compound; symmetry; theory; result
hexagonal TaV3Te8; P-6m2; r2SCAN+rVV10; "bulk resistivity times mean free path along the axis where the product is largest 99.5 ×10⁻¹⁶ Ω m²; degree of transport spin polarisation -12 %"
tetragonal Ca2Cu3ZnAl4; P-4m2; r²SCAN; "average partial charge on calcium by Bader partitioning 1.38 e; average partial charge on copper by Bader partitioning -1.85 e; average partial charge on zinc by Bader partitioning -1.07 e; average partial charge on aluminum by Bader partitioning 0.96 e"
monoclinic C24H26Cl2N4O12; P2/c; r2SCAN+rVV10; "density-of-states mass of conduction electrons 7.7 m_0; CB effective density of states at room temperature 5.3e+20 per cm³; energy separation to the next conduction band 0.00 eV; m_h 39 m_0; m_dh* 15 m_0; valence band effective density of states N_v at room temperature 1.5e+21 per cm³"
rhombohedral K4ScPu3O8; R-3m; r²SCAN; "nearest-neighbour bond length d(Sc–O) 2.21 Å; nearest-neighbour bond length d(Pu–O) 2.36 Å; nearest-neighbour bond length d(K–O) 2.75 Å"
Fe6CoNi; R-3m; r²SCAN; "lightness (L*) 81; CIELAB a* -4; color parameter b* 3; C* value in CIELAB color space 5"
monoclinic NbPd2Au; Pm; r²SCAN; "Nb 4d electron count per atom (filled states) 4.1; normalized first moment of the occupied Nb 4d projected density of states about E_F -2.92 eV; Pd 4d electron count per atom (filled states) 9.2; normalized first moment of the occupied Pd 4d projected density of states about E_F -3.43 eV; Au 5d electron count per atom (filled states) 9.5; normalized first moment of the occupied Au 5d projected density of states about E_F -5.41 eV"
tetragonal FeAuI4; I-4; r2SCAN+U+rVV10; "m_e* in the ab plane 3.9 m_0; electron effective mass m_e* along the c direction 24 m_0"
monoclinic Zn2Mn3O8; C2/m; r2SCAN+U shifted to the HSE06 gap; "refractive index at 589 nm for light polarized at 5° to a 2.37; refractive index for 589 nm light polarised parallel to the b-axis 2.53; refractive index at 589 nm for light polarized nearly perpendicular to the ab plane 2.54"